crystal; space group; system; theory; atomic volume [Å³/atom]
Re2Cr; P-3m1, #164; -; PBE; 14
PbAl2HfO6; P4/mmm, #123; at a pressure of 2 GPa; r2SCAN; 10
ordered Cd0.6Hg0.4S0.4Te0.6; Cm, #8; +3% (001) biaxial strain; PBE+D3(BJ); 32
MgSiCSe; R3m, #160; -; MACE-MPA-0 (machine-learned potential); 19
MoSeTe; R3m; -; r2SCAN+rVV10; 23
HfSiC2; P63mc, #186; -; LDA; 13
ordered In0.5Ga0.5Te; R3m, #160; -; PBE+D4; 32
ordered Sn0.5Ge0.5Se0.5Te0.5; Pm, #6; at a pressure of 1 GPa; LDA; 26